First-principles data

luzonite Ga3AlAs4 in P-43m, interstitial C, an ordered alloy
functional: HSE06
remark: a lower state may be missing; this method missed its lab check on levels
PL FWHM (300 K, hole capture, initial charge -1): 0.35 eV

AlGa<sub>3</sub>P<sub>4</sub> in P-43m, no. 215, palladium-on-gallium substitution, chemically ordered alloy
functional: DD-RSH-CAM
emission linewidth at room temperature for electron capture by the 0 charge state: 0.25 eV